Computed values

gas-phase ligand exchange Rh(acac)(cod) + Al(CH3)2Cl → Rh(cod)Cl + Al(acac)(CH3)2, acac: acetylacetonate, cod: 1,5-cyclooctadiene by r2SCAN-D4//ωB97X-D3(BJ) (remark: not checked against measurements) -> heat of reaction ΔH at 298 K -41.2 kJ/mol
In-Ga-Zn oxide (amorphous, 3:1:2 metal atomic ratio), O atom (bonded to 3 In and 1 Zn; 2.90 Å from the defect) at an O vacancy with one H 4.0 Å away (charge -1; as H on metal; the missing O was bonded to 2 In and 2 Zn; the metals nearest to the vacant site are In at 1.3 Å, In at 1.7 Å, In at 2.8 Å, Zn at 3.8 Å and Ga at 3.8 Å) by r2SCAN meta-GGA (remark: such values missed their lab check; a learned potential made the glass; metals trap two of the electrons, and in HSE06 such forms are almost never as stable as charge +1; the sign means little, as η is near 1) -> C_Q(¹⁷O) 3.28 MHz, electric field gradient asymmetry parameter 0.94
hydroxylated wurtzite ZnO(0001), with 5.6 bridging OH per nm², C atom (in C2H5O; bonded to 2 H, O and C) of the adsorbed product of the step OH* + EtOH → OEt* + H2O, coverage 0.92 per nm² by HSE06 ΔSCF on r2SCAN+rVV10 geometries (remark: the slab has an unscreened polarization field; the slab's own field lowers the top's lines by roughly 0.2 eV against the substrate's; the product may have lower forms) -> binding energy E_b of the carbon 1s level with respect to the vacuum level of the surface without adsorbates (calibrated to one measured line) 289.98 eV
indium phosphide, pair made of beryllium on the indium site and magnesium on the indium site (Be(In)–Mg(In)), charge 0, atom: P with 1 Be at 2.21 Å, 1 P at 2.26 Å and 2 In at 2.62 Å, 2.2 Å from the defect by HSE06 ΔSCF on r2SCAN geometries (remark: such values missed their lab check, which had only other elements; one k-point can split like atoms by about 0.3 eV) -> ΔE_B(P 2p) relative to the perfect crystal 0.43 eV
zircon (ZrSiO4), pair made of phosphorus on the silicon site and yttrium on the zirconium site (P(Si)–Y(Zr)), charge +1, spin 1/2, about Cs symmetry, nucleus: P with 4 O at 1.53 to 1.54 Å, part of the defect, 5.29 Å from the atom with the most spin by DD-PBE0 on HSE06 geometries (remark: the isotropic part lacks core polarization) -> isotropic ³¹P hyperfine coupling constant -0.09 MHz, axial hyperfine parameter b of phosphorus-31 (with A∥ = a + 2b) 0.16 MHz
alpha-alumina, pair made of yttrium on the aluminum site and a missing aluminum atom (Y(Al)–v(Al)), charge 0, spin 1/2, about C1 symmetry, nucleus: O with 3 Al at 1.87 to 1.98 Å, with the most spin by DD-PBE0 on HSE06 geometries (remark: a lower, rearranged state exists) -> isotropic hyperfine interaction with the oxygen-17 nucleus -61.0 MHz, uniaxial hyperfine constant b of the oxygen-17 nucleus (A∥ = a + 2b) -130 MHz, ¹⁷O quadrupole coupling constant -14.0 MHz, Voronoi atomic spin population ρ 0.849 electrons
nitrogen substituting for silicon with added hydrogen close to the interface between Si3N4 and Si(001), at a depth of 4.3 Å in the Si from interface 1 by HISS (remark: one site in one model; the passivant doesn't stay bonded at the defect; the same calculation in HSE06 missed its lab check) -> +2/0 CTL with respect to the VBM of Si 0.40 eV
cubic Ga3AlP4 (P-43m), molybdenum at an interstitial site (Mo(i)), alloy with ordered site occupancies by HSE06 hybrid DFT (remark: a lower state may be missing; less sure for a partly filled d or f shell; this method missed its lab check) -> charge-state transition level (+/2+) referenced to the VBM 0.49 eV, charge-state transition level (+/2+) under the CBM 1.80 eV, charge-state transition level (0/+) referenced to the VBM 1.08 eV, charge-state transition level (0/+) under the CBM 1.20 eV
Ti(0001) (clean surface), C atom (in C6H12NSi2; bonded to 3 H and Si; C-Si 1.86 Å) of reacted SiMe3(NHSiMe3) (split into C6H12NSi2 (on Ti) and 7 × H (on Ti)), adsorbate coverage of 0.84 per nm² by r2SCAN+rVV10 (remark: other products may be lower) -> C–H bond length 1.09 Å, height above the topmost non-hydrogen atom of the adsorbate-free surface 4.2 Å
monoclinic Al8Mo3 (C2/m), pair made of nitrogen at an interstitial site and a missing aluminum atom (N(i)–v(Al)), V_Al on Wyckoff 4i with nearest neighbor Mo at 2.55 Å, β = 101° by r2SCAN meta-GGA -> relaxation volume in a 220-site supercell 1.4 Å³, shortest defect–Mo distance 1.90 Å, distance from the N defect atom to the center of the vacant site 1.86 Å
elementary step SiBr3N(CH3)2* + * → SiBr2N(CH3)2* + Br* on Mo5Si3(110) with Si termination by RPBE//rev-vdW-DF2 (remark: the reactant is unbound in this method, so this means little) -> reaction barrier measured from the adsorbed reactant 0.61 eV
bare W(110), band of the symmetric C-H stretch of CH3 bonded to Si (one mode per cell) at the reacting site after the step SiMe3(NMe2) → SiMe3* + NMe2*, 1.1 nm² cell by GGA-PBEsol (remark: the product may have lower forms) -> average length of the bonds undergoing the stretching vibration 1.105 Å
gas-phase protolysis YCp3 + HCl → YCp2Cl + CpH by ωB97X-D3(BJ) -> length of the new yttrium–chlorine bond in the first reaction product 2.50 Å, Mayer bond order of the new Y-Cl bond in the first product 0.95, Hirshfeld charge q(Y) in the first product 0.59 e, interatomic distance R(H-C) of the newly created bond in the second product 1.11 Å, MBO of the newly formed H–C bond in product 2 0.92
inward diffusion of F at the Si-terminated ZrSi2(021) surface, axes c < a < b, 1.6 F atoms/nm², from its most stable site on the surface to that up to 2.58 Å deep by r2SCAN+rVV10 + harmonic transition-state theory on rescaled rev-vdW-DF2 geometries and vibrations (remark: not checked against measurements) -> log₁₀ rate constant (s⁻¹) at 200 °C -18.1, log₁₀ rate constant (s⁻¹) at 300 °C -12.7, log₁₀ rate constant (s⁻¹) at 400 °C -9.0
α-AlF3(01-12) carrying one AlF3 adspecies, ligand transfer F* + AlCl3 → Cl* + AlFCl2, which hands Cl to the added Al atom (originally bonded to 5 F), surface area of 1.92 nm² per cell by rev-vdW-DF2//r2SCAN+rVV10 (remark: r2SCAN+rVV10 missed its lab check on barriers; a higher saddle may lie on the way; a lower path may exist; a more strongly bound state lies off this path; the barrier may be largely the molecule's release from another site) -> overall barrier including desorption (largest rise from any state to a later one) 2.17 eV
elementary step Ni(CO)4* → Ni(CO)3* + CO* over the Si termination of NiSi2(111) in the presence of preadsorbed nickel (15.6 atoms/nm²), in-plane cell area 1.15 nm² by RPBE//rev-vdW-DF2 (remark: the saddle is mainly another motion than the bond's breaking) -> reverse activation energy relative to the separately adsorbed products 2.73 eV, saddle-point energy with respect to the gaseous reactant 0.23 eV
N-decorated V_O near the interface between the (001) face of monoclinic HfO2 and amorphous SiO2, defect depth 0.8 Å from interface 2, host m-HfO2 by r2SCAN meta-GGA (remark: one site in one model; a lower state of another sort isn't counted; includes a wider rearrangement of the stack; not checked against measurements) -> energy released on binding a free N atom, with the defect in charge state +2 both before and after 2.92 eV
tetragonal La5Cu4As4O4Cl2 (I4/mmm), r2SCAN lattice parameters and atomic positions by r2SCAN with spin–orbit coupling -> v_F (Fermi-surface average) 4.97 ×10⁵ m/s
Si3N4/Al0.25Ga0.75N stack with interfaces on the polar Al0.25Ga0.75N faces, Si atom (bonded to 4 N at 1.74 to 1.91 Å; 4.1 Å from the defect's centre; 2.2 Å into the amorphous Si3N4 from the interface at the metal face (0001) of Al0.25Ga0.75N) at a Ga dangling bond (backed by three N) (charge +1; 1.1 Å into the Al0.25Ga0.75N from the interface at the metal face (0001) of Al0.25Ga0.75N) in a stack by r2SCAN ΔSCF on HSE06 geometries (remark: atoms' shifts narrowly missed their lab check; one small model of the interface; the frozen core made Si's shifts 12% too large in test molecules) -> ΔBE(Si 2p) vs. the interior mean of defect-free amorphous Si3N4 0.85 eV
molybdenum (Im-3m), periodically ordered alloy containing 1 Pd_Mo per 16 Mo lattice sites, uncharged Mo15Pd ordered cell, symmetry Pm-3m, pulled along [100] under uniaxial stress by r2SCAN meta-GGA -> transverse strain ε_⊥ orthogonal to [010] and the load under an applied tensile strain of 1% -0.3 %, transverse strain ε_⊥ orthogonal to [010] and the load under an applied tensile strain of 2.5% -0.7 %, transverse strain ε_⊥ orthogonal to [010] and the load under an applied tensile strain of 5% -1.4 %, transverse strain ε_⊥ orthogonal to [010] and the load under an applied tensile strain of 7.5% -2.1 %, transverse strain ε_⊥ orthogonal to [010] and the load under an applied tensile strain of 10% -2.9 %, transverse strain ε_⊥ orthogonal to [010] and the load under an applied tensile strain of 11.2% -3.3 %
zinc blende AlN with Be on 16.7% of the cation sites and Ti on 16.7% of the cation sites, stress-free, one quasi-random Al32Be8Ti8N48 cell by r2SCAN+rVV10 (remark: not checked against measurements) -> lattice constant a 4.347 Å
monolayer GaSe-type AlSe on a polar monolayer of α-In2Se3-type Ga2Se3, 1×1 on 1×1 cells, the polar layer strained to fit, the polar layer's dipole towards GaSe-type AlSe, which lies on its fourfold side by r2SCAN+rVV10 (remark: not checked against measurements) -> conduction band offset (GaSe-type AlSe's edge minus the polar layer's) -0.346 eV, conduction band edge of GaSe-type AlSe relative to the vacuum below the polar layer -5.179 eV
4H-silicon carbide (P63mc), pair made of sulfur on the carbon site and a missing silicon atom (S(C)–v(Si)), 4H polytype, charge +1, spin 3/2, on the hexagonal site of Si and the quasi-cubic site of C, about Cs symmetry, nucleus: C with 3 Si at 1.84 to 1.85 Å, with the most spin, mean of 3 alike by HSE06 hybrid DFT (remark: a state with opposed spins is lower; the ground state is unsure) -> ¹³C hyperfine tensor eigenvalue with the smallest absolute value 13.3 MHz, ¹³C hyperfine principal value A_2 (intermediate in magnitude) 13.4 MHz, largest-magnitude principal value of the ¹³C hyperfine tensor 77.0 MHz, core-polarization contribution to the ¹³C isotropic hyperfine coupling constant -24.4 MHz
aqueous cleavage of the Si-Ge bond of Si(OH)-Ge at a corner of a ten-atom cage cut from silicon and capped with H, as on a (111) face, with Si elsewhere (a cluster model of SiGe) by HF2⁻, 3 additional explicit water molecules, 1 M etchant, associative mechanism by r2SCAN-D4/SMD//B3LYP-D4 (remark: this method missed its lab check) -> complexation free energy at 25 °C (reactant complex minus separated reactants) 11.2 kJ/mol, Gibbs free energy change at 25 °C from the separated reactants to transition state 1 (Si-F bond-forming step) 43.1 kJ/mol, ΔG for forming the first intermediate, an adduct, from the separate reactants at 25 °C 29.4 kJ/mol, Gibbs free energy change at 25 °C from the separated reactants to the second intermediate, with the bond broken and a new group bonded to the central atom 36.0 kJ/mol, Gibbs free energy of TS3 (H transfer) relative to the separated reactants at 25 °C 35.6 kJ/mol, Gibbs free energy of the product complex relative to the separated reactants at 25 °C -34.4 kJ/mol